Calculated properties

Calculations on the gas-phase protolysis MoCl3F2 + HF → MoCl2F3 + HCl with ωB97X-D3(BJ) yield a reacting Mo-Cl bond length in reactant 1 of 2.21 Å, a MBO(Mo–Cl) for the reacting bond in the first reactant of 1.21, a first reactant's Hirshfeld charge on molybdenum of 0.84 e, a H–F interatomic distance for the bond undergoing reaction in the second reactant of 0.93 Å and a MBO(H–F) for the reacting bond in the second reactant of 0.97. With RPBE//rev-vdW-DF2, we obtain for the reaction SiHCl3* → SiHCl2* + Cl* on Co/Si-terminated CoSi(100) precovered with 20.5 Co per nm² (1.17 nm² cell) (remark: it binds differently on the clean surface; further bonds break past the saddle) a transition-state destabilization relative to the clean surface, both energies referenced to the gas (positive = less stable) of 0.77 eV. Calculations on a surface Si atom (bonded to 3 N, and to Cl of the adsorbate; 0.1 Å above the adsorbate-free surface's top heavy atom) beside intact adsorbed HCl on clean β-Si<sub>3</sub>N<sub>4</sub>(10-10) surface (0.76 nm⁻² coverage) with r2SCAN ΔSCF on r2SCAN+rVV10 geometries (remark: its lab check passed, but had no case like this; at best metastable, as a reacted form is lower) yield a BE(Si 2p3/2) relative to E<sub>vac</sub> of the surface prior to adsorption (single-line experimental calibration) of 108.36 eV, a Si 2p3/2 core-level shift with respect to the substrate line of 0.97 eV, an initial-state Si 2p3/2 chemical shift referenced to the substrate signal of 0.92 eV and a Si 2p3/2 final-state shift vs. the substrate line of 0.05 eV. Calculations on 2H-MoTe2 (P63/mmc) with Ta on 2% of the Mo sites (2.6×10²⁰ cm⁻³) (bulk layered crystal, periodic array of neutral dopants, at the undoped r2SCAN+rVV10 lattice, no spin-orbit coupling) with TASK on r2SCAN+rVV10 geometries (remark: the same calculation in HSE06 missed its lab check; the sampled k-points may miss some valleys) yield an upward shift of the absorption onset energy of 0.018 eV, a free-hole optical mass m<sub>opt</sub> of 1.18 m0 and a bare free-carrier plasmon energy of 0.550 eV. Calculations on a substitutional Cr impurity at the Al site (Cr<sub>Al</sub>) in rhombohedral perovskite LAO (lowest-energy configuration for each charge state) with HSE06 (remark: rough, as the host's stress is far from linear; the supercell may bias an open shell's anisotropy; not checked against measurements) yield an ε(+1/0) − E<sub>VBM</sub> at ΔV/V = -1.5% (hydrostatic) of 1.495 eV, an ε(+1/0) − E<sub>VBM</sub> at ΔV/V = +1.5% (hydrostatic) of 1.398 eV, an ε(+1/0) − E<sub>VBM</sub> at +2% biaxial (001) strain of 1.246 eV, an ε(+1/0) − E<sub>VBM</sub> for the lowest-energy orientation under [100] uniaxial stress at -1% strain of 1.393 eV and an ε(+1/0) − E<sub>VBM</sub> for the lowest-energy orientation under [100] uniaxial stress at +1% strain of 1.407 eV. With PBEsol, we obtain for the band of the Si-O stretch of O bonded to Hf and Si (mixed with the Hf-O stretch of O bonded to Hf and Si; one mode per cell) at the reacting site before the step O-HfI3* + H2O → O-HfI2(OH)* + HI (earlier: HfI4 binds at O-H and loses I as HI) on α-cristobalite SiO<sub>2</sub>(101) surface with 4.9 single silanol groups per nm² (cell covering 1.6 square nanometres) (remark: not checked against measurements) a surface-normal component of the infrared intensity per cell of 380 km/mol. Calculations on Mo(CO)6 adsorbed on a bare GaAs(110) slab (intact molecule, surface coverage 0.74 nm^-2) with HSE06-D3//r2SCAN+rVV10 (remark: the same calculation in r2SCAN+rVV10 missed its lab check) yield an E<sub>ad</sub> (negative values indicate attraction to the surface) of -0.73 eV. Calculations on the reaction CH2CCH2O* → CH2CCH2* + O* on Co(0001) with r2SCAN+rVV10//rev-vdW-DF2 (remark: not checked against measurements; the program warned about an electronic state) yield a reaction energy with each species adsorbed separately of -0.32 eV. With r2SCAN+rVV10, we obtain for the reaction O-H* + (O)2SiCl2* → (O)3SiCl* + HCl (later ligand exchange; following O-H* + SiCl4 → O-SiCl3* + HCl and then O-H* + O-SiCl3* → (O)2SiCl2* + HCl; the grafted Si is bonded to three O of the surface) on hydroxylated monoclinic-phase HfO<sub>2</sub>(001) at 7.6 bridging OH per nm² (calculated in a cell of 1.06 square nanometers) a position of the slab's highest filled level on the vacuum scale prior to the reaction step of -7.44 eV, a lowest unoccupied energy level of the starting slab with respect to vacuum of -2.91 eV, an E<sub>HOMO</sub> (slab, vs. vacuum, after reaction, any gas product removed) of -6.99 eV and a vacuum-referenced LUMO level of the slab after the step and desorption of any gaseous product of -2.63 eV. Calculations on C–SiCl<sub>3</sub> bond scission in cyclo[C(CH<sub>3</sub>)(SiCl<sub>3</sub>)CHCHCHCH]* giving (MeCp)* + SiCl<sub>3</sub>* on Si-terminated ZrSi<sub>2</sub>(021) (lattice axes c < a < b) with r2SCAN+rVV10//rev-vdW-DF2 (remark: the same calculation in rev-vdW-DF2 missed its lab check; further bonds break past the saddle) yield an E<sub>a</sub> from the adsorbed reactant of 1.57 eV and an E<sub>TS</sub> − E(gas-phase reactant) of 0.33 eV. With r2SCAN+rVV10, we obtain for ZrO<sub>2</sub>:(Si,Ce) in the polar Pca2₁ phase, on 3.12% and 3.12% of cation sites respectively (zero pressure, single Zr<sub>30</sub>SiCeO<sub>64</sub> SQS realization, uniform (no nucleation or domain walls) switching via Pbcm with through-plane O displacement past the cations) a mean anion displacement between the two polarization states, relative to the cations of 0.769 Å and an effective anion charge averaged over the switching path of -2.03 e. Calculations on a metal with a share of the trapped electrons at interstitial H (charge -1; with two electrons trapped on metals) in amorphous ternary oxide containing indium and gallium in a mole ratio of 1 to 1 with LAK on r2SCAN geometries (remark: such values missed their lab check; a learned potential made the glass; some sites may ionize in a larger cell; most sites include a lasting rearrangement of the glass; most sites are probably less stable than at charge +1) yield an average absolute value of e²qQ/h (C_Q) for ⁷¹Ga at 11 such sites occupied by gallium of 19.6 MHz, a minimum magnitude of C_Q(⁷¹Ga) over 11 such Ga sites of 10.2 MHz, a magnitude of the strongest ⁷¹Ga NMR quadrupolar coupling C_Q among 11 such Ga sites of 31.1 MHz and a 1σ scatter in the magnitude of C_Q(⁷¹Ga) over 11 sites occupied by Ga of 6.6 MHz. With r2SCAN, we obtain for one added atom of molybdenum in Mo<sub>3</sub>Si (trimolybdenum silicide) (Pm-3n, no. 223) (on a Si site, having kicked out the Si atom) an Ω<sub>rel</sub> (supercell size: 216 sites) of 26.1 Å^3 and a nearest defect atom–Si distance of 2.41 Å. With rev-vdW-DF2 with HSE06 band edges, we obtain for a Pt interstitial (Pt<sub>i</sub>) in ordered In<sub>0.75</sub>Al<sub>0.25</sub>As (P-43m, no. 215) (ordered alloy, chemical potentials referenced to the elemental phases) (remark: a lower state may be missing; not checked against measurements) a defect formation energy with E<sub>F</sub> halfway between the VBM and CBM of 1.42 eV and a ground-state defect charge for E<sub>F</sub> − E<sub>V</sub> = E<sub>g</sub>/2 of 0.00 e. With r2SCAN with a full core hole, we obtain for an O atom (neighbours Zn at 2.01 Å (which has 4 O), Zn at 2.02 Å (4 O), In at 2.07 Å (4 O), Zn at 2.13 Å (5 O); 2.55 Å from the defect) at an O vacancy (charge 0; the missing O was bonded to 3 In and 2 Zn; nearest metals In at 1.5 Å, Zn at 2.2 Å, Zn at 2.3 Å, In at 2.6 Å and In at 2.6 Å) in amorphous In-Zn oxide (In:Zn = 1:5) (1 eV broadening, energy scale calibrated to ZnO's measured peak) (remark: not checked against measurements; a learned potential made the glass) a σ<sub>peak</sub> (O K-edge absorption, 1st of 3 peaks) of 1.06 Mb, an O K-edge absorption cross section at the 2nd of 3 peaks of 0.96 Mb and a maximum cross-section of the 3rd of 3 peaks in the O K-edge absorption spectrum of 0.56 Mb. Calculations on the aqueous cleavage of the Si-N bond of Si(NH2)2F-N(SiH3)2 (a cluster model of silicon nitride) by H2PO4⁻ (3 further explicit waters, etchant at 1 mol/L, associative path) with ωB97M-V/C-PCM//B3LYP-D4 (remark: this method missed its lab check) yield a reactant-complex free energy at 25 °C, referenced to the free reactants of 24.3 kJ mol⁻¹, a ΔG at 25 °C from the separated reactants to the first transition state (Si–O bond formation with hydrogen transfer) of 33.9 kJ mol⁻¹, a free energy of intermediate 1 (adduct) at 25 °C with respect to the separated reactants of -8.9 kJ mol⁻¹, a relative free energy of the second transition structure (H transfer) at 25 °C, with the sum of the isolated reactants set to zero of 12.1 kJ mol⁻¹, a Gibbs energy ΔG of the 2nd intermediate (addition complex) relative to the infinitely separated reactants at 25 °C of -1.6 kJ mol⁻¹ and a G(TS3) − ΣG(isolated reactants) for Si–O bond making with H transfer at 25 °C of 22.8 kJ mol⁻¹.